Computed values

We ran GGA-PBE on Ge1 O6 Sn1 Zn2 (R3) (+0.75% biaxial strain in the (0001) plane) and found that its mean atomic volume is 10.9 Å³ per atom.

When InGa2AlP4 (P-4m2) (+4.5% uniaxial strain along [001]) is calculated with PBE+D3(BJ), the theoretical electronic band gap is 1.24 eV.

When As4 C2 Nb3 Ta3 (P-3m1) is calculated with GGA-PBEsol, the mean atomic volume is 15.1 Å³ per atom.

We ran GGA-PBE on Bi1 Cd2 O6 Ta1 (R-3) (-2% biaxial strain in the (0001) plane) and found that its mean in-plane normal stress in the tension-positive convention is -5.719 GPa.

We ran r²SCAN on Na1 O2 Tm1 (I4$_{1}$/amd) and found that its largest local magnetic moment (spin contribution) is 1.893 μ_B.

We ran GGA-PBE on PtCoNi2Si4 (Pm) and found that its mean atomic volume is 12.9 Å³ per atom.

When Mo2 O3 S3 (C2/m) is calculated with GGA-PBE (remark: doubtful: the average over energy may be far from the value at the Fermi level itself, and can even change the other way), the N(E) within ~0.2 eV of E$_{F}$ is 0.344 states/eV per atom.

When indium(III) nitride (+0.75% shear strain between [11-20] and [0001]) is calculated with GGA-PBEsol, the theoretical electronic band gap is 0.00 eV. In the lab, unstrained InN (P63mc) shows a band gap of 0.7 eV (approximate).